Calculated properties

SnPo (space group F-43m, #216) by PET-MAD-S 1.6 (machine-learned potential) -> formation enthalpy 0.1 eV atom⁻¹
MgZn6O7 (space group R3m, #160) by DFT-PBEsol -> formation enthalpy -1.6 eV atom⁻¹
Ir2Sb2TeS (space group P21, #4) by DFT-PBEsol -> formation enthalpy -0.4 eV atom⁻¹
post-perovskite calcium stannate by DFT-HSE06 -> formation enthalpy -2.3 eV atom⁻¹
Ag5Cu4 (space group P-3m1, #164) by DFT-PBEsol -> formation enthalpy 0.1 eV atom⁻¹
NaLi3Ti4Ir4Sn4 (space group P-43m, #215) by DFT-HSE06 -> formation enthalpy -0.7 eV atom⁻¹
Mg2Cd3ZnTe6 (space group Cm, #8) by WC (remark: doubtful: it includes the strain energy of another functional's geometry) -> formation enthalpy -0.5 eV atom⁻¹
GeGaF5 (space group C2/c) by DFT (LDA) (remark: doubtful: it includes the strain energy of another functional's geometry) -> formation enthalpy -2.6 eV atom⁻¹
CsHgBrICl (space group P21/m, #11) by DFT (LDA) (remark: doubtful: it includes the strain energy of another functional's geometry) -> formation enthalpy -1.2 eV atom⁻¹
Sc2Pd2Ga (space group Immm, #71) by vdW-DF3-opt1 (remark: doubtful: it includes the strain energy of another functional's geometry) -> formation enthalpy -0.8 eV atom⁻¹
CrPt3 (space group P63/mmc, #194) by DFT-r2SCAN -> formation enthalpy -0.3 eV atom⁻¹
NbCoSi (space group Pnma, #62) by DFT-PBEsol -> formation enthalpy -0.8 eV atom⁻¹
ZrTi6N7 (space group I4/mmm, #139) by optB88-vdW (remark: doubtful: it includes the strain energy of another functional's geometry) -> formation enthalpy -2.0 eV atom⁻¹
TaW2S4Se2 (space group Cm, #8) by rVV10 -> formation enthalpy -0.8 eV atom⁻¹
Mg3Y2Lu2Co2 (space group P2/m, #10) by optB88-vdW (remark: doubtful: it includes the strain energy of another functional's geometry) -> formation enthalpy -0.2 eV atom⁻¹
Mg4SnGeO8 (space group F-43m, #216) by DFT-HSE06 -> formation enthalpy -2.4 eV atom⁻¹